Simulation summary

When C₂₀H₂₈N₂O₁₀ (P1̄, no. 2) is calculated with r²SCAN+rVV10 shifted to the HSE06 gap, the principal refractive index at 589 nm (49° from b) is 1.50, the refractive index for 589 nm light polarised at an angle of 25° to the a-axis is 1.82 and the principal index of refraction at λ = 589 nm with vibration direction 22° from c is 1.92.
We ran r²SCAN shifted to the HSE06 gap on Ag₂BrNO₃ (Pnma, no. 62) and found that its n (E ∥ a, λ = 589 nm) is 2.01, its refractive index at 589 nm for light polarized along b is 2.14 and its n (E ∥ c, λ = 589 nm) is 1.98.
When Fe₄O₉Ti₂ (P1̄, no. 2) is calculated with r²SCAN+U shifted to the HSE06 gap, the principal index of refraction at λ = 589 nm with vibration direction 47° from c is 1.95, the refractive index for 589 nm light polarised at an angle of 39° to the a-axis is 2.30 and the principal index of refraction at λ = 589 nm with vibration direction 46° from c is 2.44.
We ran r²SCAN+rVV10 shifted to the HSE06 gap on CaLaAuTe3 (Cmcm) and found that its n (E ∥ a, λ = 589 nm) is 3.70, its refractive index at 589 nm for light polarized along b is 3.75 and its n (E ∥ c, λ = 589 nm) is 3.66.